1. In-Ga-Zn oxide (amorphous, 1:4:1 metal atomic ratio), O atom (neighbours Ga at 1.90 Å (which has 4 O), Ga at 1.99 Å (5 O), In at 2.14 Å (6 O), In at 2.60 Å (5 O); 2.51 Å from the defect) at an O vacancy (charge 0; the missing O was bonded to 1 In and 2 Ga; nearest metals Ga at 1.3 Å, In at 1.9 Å, Ga at 2.0 Å, Zn at 3.3 Å and Ga at 3.4 Å): DFT-r2SCAN (remark: such values missed their lab check; a learned potential made the glass) electric quadrupole coupling constant C_Q of the O-17 nucleus 3.39 MHz, η (EFG) 0.53
2. amorphous In-Ga-Zn oxide (In:Ga:Zn = 10:1:1), O atom (bonded to 3 In; 3.80 Å from the defect) at interstitial H (charge +1; as a hydroxyl; nearest metals Ga at 2.4 Å, In at 2.6 Å, In at 2.8 Å, In at 2.9 Å and Zn at 3.2 Å): DFT-r2SCAN (remark: such values missed their lab check; a learned potential made the glass; includes a lasting rearrangement of the glass) electric quadrupole coupling constant C_Q of the O-17 nucleus 3.72 MHz, η (EFG) 0.09
3. amorphous GaZnO_x (Ga/Zn = 2/1), O atom (bonded to 2 Ga and 1 Zn; 2.73 Å from the defect) at an O vacancy (charge +2; the missing O was bonded to 2 Ga and 1 Zn; nearest metals Ga at 2.3 Å, Ga at 2.5 Å, Ga at 2.6 Å, Zn at 3.1 Å and Ga at 3.4 Å): LAK on r2SCAN geometries (remark: such values missed their lab check; a learned potential made the glass) electric quadrupole coupling constant C_Q of the O-17 nucleus 5.56 MHz
4. In-Ga-Zn oxide (amorphous, 2:1:1 metal atomic ratio), O atom (bonded to 3 In at 2.08 to 2.16 Å), defect-free, quenched sample 8: HSE06 on r2SCAN geometries (remark: such values missed their lab check; a learned potential made the glass) electric quadrupole coupling constant C_Q of the O-17 nucleus -3.18 MHz
5. amorphous InZnO_x (In/Zn = 1/3), O atom (bonded to 4 Zn at 1.93 to 2.07 Å) (the lower in coupling of 2 such), defect-free, quenched sample 5: HSE06 on r2SCAN geometries (remark: such values missed their lab check; a learned potential made the glass) electric quadrupole coupling constant C_Q of the O-17 nucleus -1.84 MHz
6. amorphous InZnO_x (In/Zn = 5/1), O atom (bonded to 4 In at 2.12 to 2.30 Å), defect-free, quenched sample 7: DFT-r2SCAN (remark: such values missed their lab check; a learned potential made the glass) electric quadrupole coupling constant C_Q of the O-17 nucleus -2.29 MHz, η (EFG) 0.60
7. In-Ga-Zn oxide (amorphous, 2:3:1 metal atomic ratio), O atom (bonded to 1 In, 1 Ga and 2 Zn; 3.24 Å from the defect) at an O vacancy (charge 0; the missing O was bonded to 1 In, 2 Ga and 1 Zn; nearest metals In at 1.6 Å, Ga at 1.7 Å, Ga at 2.3 Å, Zn at 2.8 Å and Ga at 3.4 Å): HSE06 on r2SCAN geometries (remark: such values missed their lab check; a learned potential made the glass) electric quadrupole coupling constant C_Q of the O-17 nucleus -1.02 MHz
8. amorphous InZnO_x (In/Zn = 2/1), O atom (bonded to 3 In and 1 Zn; 3.13 Å from the defect) at an O vacancy with one H 3.3 Å away (charge -1; as H on metal; the missing O was bonded to 3 In and 1 Zn; the metals nearest to the vacant site are In at 1.8 Å, In at 1.9 Å, In at 2.0 Å, In at 3.4 Å and In at 3.5 Å): DFT-r2SCAN (remark: such values missed their lab check; a learned potential made the glass; metals trap two of the electrons, and in HSE06 such forms are almost never as stable as charge +1; the sign means little, as η is near 1) electric quadrupole coupling constant C_Q of the O-17 nucleus -2.87 MHz, η (EFG) 0.98
9. In-Ga-Zn oxide (amorphous, 2:1:3 metal atomic ratio), O atom (bonded to 2 Ga and 1 Zn; 2.61 Å from the defect) at an O vacancy holding one H (charge -1; as H on metal; the missing O was bonded to 2 In and 2 Zn; nearest metals In at 1.4 Å, In at 2.3 Å, Zn at 2.4 Å, Zn at 3.1 Å and Zn at 3.1 Å): DFT-r2SCAN (remark: such values missed their lab check; a learned potential made the glass; it may ionize in a larger cell; metals trap two of the electrons, and in HSE06 such forms are almost never as stable as charge +1) electric quadrupole coupling constant C_Q of the O-17 nucleus 5.85 MHz, η (EFG) 0.64
10. amorphous Ga₂O₃, O atom (bonded to 3 Ga; 2.96 Å from the defect) at an O vacancy (charge 0; the missing O was bonded to 3 Ga; nearest metals Ga at 1.4 Å, Ga at 1.8 Å, Ga at 2.2 Å, Ga at 2.8 Å and Ga at 3.0 Å): HSE06 on r2SCAN geometries (remark: such values missed their lab check; a learned potential made the glass) electric quadrupole coupling constant C_Q of the O-17 nucleus 5.58 MHz
11. In-Ga-Zn oxide (amorphous, 5:1:3 metal atomic ratio), O atom (bonded to 4 In; 3.19 Å from the defect) at an O vacancy (charge 0; the missing O was bonded to 2 In and 2 Zn; nearest metals Zn at 1.6 Å, Zn at 1.7 Å, In at 2.0 Å, In at 2.3 Å and Ga at 3.3 Å): DFT-r2SCAN (remark: such values missed their lab check; a learned potential made the glass; the structure isn't a minimum in HSE06) electric quadrupole coupling constant C_Q of the O-17 nucleus 2.64 MHz, η (EFG) 0.76
12. amorphous In-Ga-Zn oxide (In:Ga:Zn = 1:1:4), O atom (bonded to 1 In and 3 Zn; 3.93 Å from the defect) at interstitial H (charge -1; as a hydroxyl; nearest metals Zn at 2.4 Å, Ga at 2.6 Å, Zn at 2.6 Å, Ga at 2.7 Å and Zn at 2.8 Å): DFT-r2SCAN (remark: such values missed their lab check; a learned potential made the glass; the structure isn't a minimum in HSE06; it may ionize in a larger cell; metals trap two of the electrons, and in HSE06 such forms are almost never as stable as charge +1; includes a lasting rearrangement of the glass) electric quadrupole coupling constant C_Q of the O-17 nucleus -2.04 MHz, η (EFG) 0.78
13. amorphous InGaO_x (In/Ga = 1/5), O atom (bonded to 3 Ga at 1.85 to 2.03 Å), defect-free, quenched sample 3: DFT-r2SCAN (remark: such values missed their lab check; a learned potential made the glass) electric quadrupole coupling constant C_Q of the O-17 nucleus 5.09 MHz, η (EFG) 0.88
14. amorphous InZnO_x (In/Zn = 1/2), O atom (bonded to 1 In and 3 Zn at 1.97 to 2.16 Å) (the lower in coupling of 2 such), defect-free, quenched sample 4: DFT-r2SCAN (remark: such values missed their lab check; a learned potential made the glass) electric quadrupole coupling constant C_Q of the O-17 nucleus -2.55 MHz, η (EFG) 0.82
15. amorphous In-Ga oxide (In:Ga = 3:1), O atom (neighbours Ga at 1.89 Å (which has 4 O), Ga at 1.99 Å (5 O), In at 2.20 Å (6 O), In at 2.31 Å (7 O); 2.47 Å from the defect) at interstitial H (charge -1; as H on metal; nearest metals Ga at 1.7 Å, In at 2.0 Å, Ga at 2.6 Å, In at 3.6 Å and Ga at 3.7 Å): LAK on r2SCAN geometries (remark: such values missed their lab check; a learned potential made the glass; usually not the lowest form at this charge) electric quadrupole coupling constant C_Q of the O-17 nucleus -1.79 MHz, η (EFG) 0.74
16. amorphous InGaO_x (In/Ga = 1/2), O atom (bonded to 2 Ga; to 1 In and 2 Ga without the defect; 1.43 Å from the defect) at an O vacancy (charge +2; the missing O was bonded to 1 In and 2 Ga; nearest metals In at 2.4 Å, Ga at 2.5 Å, Ga at 2.6 Å, Ga at 2.8 Å and Ga at 3.2 Å): HSE06 on r2SCAN geometries (remark: such values missed their lab check; a learned potential made the glass; includes a lasting rearrangement of the glass) electric quadrupole coupling constant C_Q of the O-17 nucleus -6.38 MHz